Formula & Space group & Case & Functional & Remark & Result \\
\hline
Be$_{2}$GaAlSbAsTe$_{2}$ & P2$_{1}$ & interstitial H atom & r2SCAN+rVV10, against HSE06's band edges & - & depth ΔE of the deepest defect level from the closer of E$_{c}$ and E$_{v}$ 0.45 eV; donor energy level below the bottom of the conduction band 1.29 eV; defect acceptor level above the valence band edge 0.45 eV; E$_{f}$(H_i⁺, E$_{F}$ = E$_{VBM}$) 1.36 eV \\
Li$_{4}$Ba$_{6}$Sr$_{6}$Ag$_{2}$Sc$_{6}$Hf$_{3}$O$_{24}$Te$_{6}$ & Immm & N dopant on an O site & a hydrogen-like model (on r2SCAN's band mass) & a hydrogen-like estimate & depth ΔE of the deepest defect level from the closer of E$_{c}$ and E$_{v}$ 0.02 eV; dopant acceptor ionization energy E$_{A}$ − E$_{V}$ 0.02 eV \\
Cu$_{2}$HgSiTe$_{3}$Se & Cm & interstitial H atom & r2SCAN+rVV10, against HSE06's band edges & - & depth ΔE of the deepest defect level from the closer of E$_{c}$ and E$_{v}$ 0.31 eV; donor energy level below the bottom of the conduction band 0.31 eV; defect acceptor level above the valence band edge 0.40 eV; E$_{f}$(H_i⁺, E$_{F}$ = E$_{VBM}$) 1.28 eV \\
GeSe$_{2}$ & Fdd2 & As dopant on a Se site & r2SCAN+rVV10, against HSE06's band edges & - & depth ΔE of the deepest defect level from the closer of E$_{c}$ and E$_{v}$ 0.96 eV; donor energy level below the bottom of the conduction band 1.52 eV; dopant acceptor ionization energy E$_{A}$ − E$_{V}$ 1.65 eV \\
ordered Mg$_{0.75}$Zn$_{0.25}$Te & P$\bar{4}$3m & Li dopant on a Mg site & r2SCAN+rVV10, against HSE06's band edges & - & depth ΔE of the deepest defect level from the closer of E$_{c}$ and E$_{v}$ 0.58 eV; defect acceptor level above the valence band edge 0.58 eV \\
Sc2Sn3Br12 & Ia-3d & In on Sn's site & r2SCAN+rVV10, against HSE06's band edges & - & depth ΔE of the deepest defect level from the closer of E$_{c}$ and E$_{v}$ 1.58 eV; donor energy level below the bottom of the conduction band 1.94 eV; defect acceptor level above the valence band edge 1.58 eV \\
Ga$_{10}$Si$_{2}$O$_{19}$ & Cmc2$_{1}$ & interstitial F atom & r2SCAN, against HSE06's band edges & - & depth ΔE of the deepest defect level from the closer of E$_{c}$ and E$_{v}$ 1.50 eV; defect acceptor level above the valence band edge 1.50 eV \\
LaBiOSe$_{2}$ & P4/nmm & interstitial H atom & a hydrogen-like model (on r2SCAN+rVV10's band mass) & a hydrogen-like estimate & depth ΔE of the deepest defect level from the closer of E$_{c}$ and E$_{v}$ 0.00 eV; donor energy level below the bottom of the conduction band 0.00 eV \\
Mg3HfSn4I18 & P3 & In on Sn's site & r2SCAN+rVV10, against HSE06's band edges & relaxed again to a c axis 9% shorter than its try's & depth ΔE of the deepest defect level from the closer of E$_{c}$ and E$_{v}$ 1.20 eV; defect acceptor level above the valence band edge 1.22 eV \\
Mg$_{4}$As$_{2}$Te & Fd$\bar{3}$m & Si dopant on an As site & r2SCAN+rVV10, against HSE06's band edges & - & depth ΔE of the deepest defect level from the closer of E$_{c}$ and E$_{v}$ 0.84 eV \\
HgBe$_{2}$Te$_{3}$ & Cmc2$_{1}$ & interstitial H atom & r2SCAN+rVV10, against HSE06's band edges & - & depth ΔE of the deepest defect level from the closer of E$_{c}$ and E$_{v}$ 0.89 eV; donor energy level below the bottom of the conduction band 1.15 eV; defect acceptor level above the valence band edge 0.89 eV; E$_{f}$(H_i⁺, E$_{F}$ = E$_{VBM}$) 1.20 eV \\
TiSe$_{3}$ & P2$_{1}$/m & interstitial H atom & r2SCAN+rVV10, against HSE06's band edges & - & depth ΔE of the deepest defect level from the closer of E$_{c}$ and E$_{v}$ 0.12 eV; donor energy level below the bottom of the conduction band 0.12 eV; defect acceptor level above the valence band edge 0.40 eV; E$_{f}$(H_i⁺, E$_{F}$ = E$_{VBM}$) 1.38 eV \\
KMg$_{3}$Pd(AsO$_{4}$)$_{3}$ & C2/c & N dopant on an O site & r2SCAN, against HSE06's band edges & - & depth ΔE of the deepest defect level from the closer of E$_{c}$ and E$_{v}$ 1.11 eV; defect acceptor level above the valence band edge 1.11 eV; classical capture barrier 0.44 eV \\
Cu2CdSiSe2S2 & C2 & P on S's site & r2SCAN, against HSE06's band edges & - & depth ΔE of the deepest defect level from the closer of E$_{c}$ and E$_{v}$ 0.53 eV; dopant acceptor ionization energy E$_{A}$ − E$_{V}$ 0.53 eV \\
Ag$_{2}$PbAl$_{2}$Sn$_{3}$S$_{8}$ & P2$_{1}$/c & In dopant on a Sn site & r2SCAN+rVV10, against HSE06's band edges & - & depth ΔE of the deepest defect level from the closer of E$_{c}$ and E$_{v}$ 0.80 eV; donor energy level below the bottom of the conduction band 1.03 eV; defect acceptor level above the valence band edge 0.80 eV \\
Si$_{2}$AsPCl$_{2}$ & P2$_{1}$ & S dopant on a Cl site & r2SCAN+rVV10, against HSE06's band edges & relaxed again to a c axis 10% shorter than its try's & depth ΔE of the deepest defect level from the closer of E$_{c}$ and E$_{v}$ 1.47 eV; defect PL peak position 1.21 eV; classical capture barrier 1.38 eV \\
CdIn$_{4}$P$_{4}$S & R3m & Zn dopant on an In site & a hydrogen-like model (on r2SCAN+rVV10's band mass) & a hydrogen-like estimate & depth ΔE of the deepest defect level from the closer of E$_{c}$ and E$_{v}$ 0.05 eV; dopant acceptor ionization energy E$_{A}$ − E$_{V}$ 0.05 eV \\
enargite-type Cu$_{3}$PSe$_{4}$ & - & Si dopant on a P site & a hydrogen-like model (on r2SCAN's band mass) & a hydrogen-like estimate & depth ΔE of the deepest defect level from the closer of E$_{c}$ and E$_{v}$ 0.04 eV; dopant acceptor ionization energy E$_{A}$ − E$_{V}$ 0.04 eV \\
In2Ga7AlAs10 & P1 & interstitial H & r2SCAN+rVV10, against HSE06's band edges & - & depth ΔE of the deepest defect level from the closer of E$_{c}$ and E$_{v}$ 0.62 eV; donor energy level below the bottom of the conduction band 0.62 eV; defect acceptor level above the valence band edge 0.72 eV; E$_{f}$(H_i⁺, E$_{F}$ = E$_{VBM}$) 1.34 eV \\
AsTeS2 & P1 & Ge on As's site & r2SCAN+rVV10, against HSE06's band edges & - & depth ΔE of the deepest defect level from the closer of E$_{c}$ and E$_{v}$ 0.61 eV; donor energy level below the bottom of the conduction band 0.98 eV; defect acceptor level above the valence band edge 0.61 eV; classical capture barrier 0.10 eV; E$_{peak}$ of the acceptor emission 0.43 eV \\
MgGa$_{2}$SnAs$_{4}$ & I$\bar{4}$2m & Ge dopant on an As site & r2SCAN+rVV10, against HSE06's band edges & - & depth ΔE of the deepest defect level from the closer of E$_{c}$ and E$_{v}$ 0.46 eV; defect acceptor level above the valence band edge 0.46 eV; classical capture barrier 0.16 eV; E$_{peak}$ of the acceptor emission 0.42 eV \\
Mg$_{2}$CdTe$_{3}$ & Cc & Li dopant on a Mg site & r2SCAN+rVV10, against HSE06's band edges & - & depth ΔE of the deepest defect level from the closer of E$_{c}$ and E$_{v}$ 0.51 eV; defect acceptor level above the valence band edge 0.51 eV \\
Cu2GeO3 & Cc & N on O's site & r2SCAN, against HSE06's band edges & - & depth ΔE of the deepest defect level from the closer of E$_{c}$ and E$_{v}$ 0.24 eV; dopant acceptor ionization energy E$_{A}$ − E$_{V}$ 1.31 eV \\
N$_{2}$O$_{3}$ & P2$_{1}$2$_{1}$2$_{1}$ & F dopant on an O site & r2SCAN+rVV10, against HSE06's band edges & relaxed again to a volume 13% smaller than its try's & depth ΔE of the deepest defect level from the closer of E$_{c}$ and E$_{v}$ 0.77 eV; depth of the impurity donor level below the bottom of the conduction band 1.96 eV; defect acceptor level above the valence band edge 2.20 eV \\
La$_{2}$TeO$_{6}$ & P2$_{1}$2$_{1}$2$_{1}$ & Ca dopant on a La site & r2SCAN, against HSE06's band edges & - & depth ΔE of the deepest defect level from the closer of E$_{c}$ and E$_{v}$ 1.27 eV; defect acceptor level above the valence band edge 1.27 eV; classical capture barrier 1.18 eV \\
Sr6ZrO8 & Fm-3m & Na on Sr's site & r2SCAN, against HSE06's band edges & - & depth ΔE of the deepest defect level from the closer of E$_{c}$ and E$_{v}$ 1.09 eV; dopant acceptor ionization energy E$_{A}$ − E$_{V}$ 1.09 eV \\
Cu$_{2}$MgSiSe$_{3}$S & Cm & As dopant on a Se site & r2SCAN, against HSE06's band edges & - & depth ΔE of the deepest defect level from the closer of E$_{c}$ and E$_{v}$ 0.73 eV; defect acceptor level above the valence band edge 0.73 eV; classical capture barrier 2.60 eV; E$_{peak}$ of the acceptor emission 1.32 eV \\